We ran PBEsol+SOC on tetragonal Re5V3 (No. 123) and found that its DOS near EF (about ±0.2 eV) is 0.814 states/eV per atom.

We ran SCAN+rVV10 on IrCu4Al5 (C2/m) and found that its DOS near EF (about ±0.2 eV) is 0.265 states/eV per atom.

When hexagonal MoN (No. 194) (under biaxial strain of -1.5% in the (11-20) plane) is calculated with DFT-PBEsol, the DOS near EF (about ±0.2 eV) is 0.368 states/eV per atom, the strain energy per atom is 11.27 meV/atom and the average in-plane stress (tensile positive) is -12.50 GPa.

When tetragonal Ni6PdW (No. 123) is calculated with AM05, the DOS near EF (about ±0.2 eV) is 0.856 states/eV per atom.

When La4Co2ZnCd2 (Pm) (+3% biaxial strain in the (001) plane) is calculated with WC, the DOS near EF (about ±0.2 eV) is 0.859 states/eV per atom.

When monoclinic Ti2TaSe6 (No. 12) is calculated with HSEsol, the DOS near EF (about ±0.2 eV) is 0.290 states/eV per atom.

When tetragonal AgPdHf (No. 107) ([110] axis strained by +1%, remaining dimensions unchanged) is calculated with optPBE-vdW, the DOS near EF (about ±0.2 eV) is 0.397 states/eV per atom, the Fermi-surface average of vF is 5.160 10⁵ m/s, the strain energy per atom is 1.349 meV/atom and the applied uniaxial stress (σ > 0 for tension) is 2.458 GPa.

We ran vdW-DF-cx on LaLi5 (F-43m) and found that its DOS near EF (about ±0.2 eV) is 0.618 states/eV per atom.

When orthorhombic CuNiRhRu (No. 35) is calculated with DFT-r2SCAN, the DOS near EF (about ±0.2 eV) is 1.326 states/eV per atom and the Fermi-surface average of vF is 2.830 10⁵ m/s.

When tetragonal Pt4MgCa2Ge3 (No. 115) (-3% biaxial (110) strain at constant perpendicular cell length) is calculated with DFT-PBEsol, the DOS near EF (about ±0.2 eV) is 0.544 states/eV per atom, the strain energy per atom is 27.95 meV/atom and the average in-plane stress (tensile positive) is -8.819 GPa.

When hexagonal MgSiB4 (No. 191) is calculated with r2SCAN+D3(BJ), the DOS near EF (about ±0.2 eV) is 0.143 states/eV per atom.

When orthorhombic Rh4CoCaP2 (No. 71) is calculated with DFT-PBEsol, the DOS near EF (about ±0.2 eV) is 0.604 states/eV per atom.